First-principles data

Within r2SCAN+rVV10, a shorted capacitor of polar (Pca21) HfO2 (001) between Ta-ended TaC(111) electrodes (8 cation planes thick, rock-salt TaC strained to fit the film, abrupt single-domain model, polarization counted from cubic fluorite, at the interface that the polarization points toward) (remark: not checked against measurements) is found to have a number of contacts per unit area between film O and electrode Ta atoms of 10.2 per nm², a shortest distance from a film oxygen atom to an electrode tantalum atom of 2.10 Å, a mean interfacial bond length between film O and electrode Ta of 2.22 Å, a number of contacts per unit area between film Hf and electrode Ta atoms of 30.6 per nm², a shortest distance from a film hafnium atom to an electrode tantalum atom of 2.92 Å and a mean interfacial bond length between film Hf and electrode Ta of 3.39 Å.
a ferroelectric Pca2_1 ZrO$_2$(001) film sandwiched between Ta-terminated TaC(111) electrodes under short-circuit conditions (8 cation planes thick, rock-salt TaC strained to fit the film, abrupt single-domain model, polarization counted from cubic fluorite, at the interface that the polarization points away from) was studied in r2SCAN+rVV10 (remark: not checked against measurements), where its number of contacts per unit area between film O and electrode Ta atoms equals 22.5 per nm², its shortest distance from a film oxygen atom to an electrode tantalum atom equals 2.12 Å, its mean interfacial bond length between film O and electrode Ta equals 2.22 Å, its number of contacts per unit area between film Zr and electrode Ta atoms equals 23.8 per nm², its shortest distance from a film zirconium atom to an electrode tantalum atom equals 3.00 Å and its mean interfacial bond length between film Zr and electrode Ta equals 3.54 Å.
a wurtzite-phase ZnO (0001) layer between two grounded N-terminated TaN (111) contacts (8 cation planes thick, rock-salt TaN strained to fit the film, abrupt single-domain model, at the interface that the polarization points away from) was studied in r2SCAN+rVV10 (remark: not checked against measurements; an electrode reconstructed), where its number of contacts per unit area between film O and electrode Ta atoms equals 11.1 per nm², its shortest distance from a film oxygen atom to an electrode tantalum atom equals 2.22 Å, its mean interfacial bond length between film O and electrode Ta equals 2.22 Å, its number of contacts per unit area between film Zn and electrode Ta atoms equals 33.3 per nm², its shortest distance from a film zinc atom to an electrode tantalum atom equals 3.43 Å and its mean interfacial bond length between film Zn and electrode Ta equals 3.43 Å.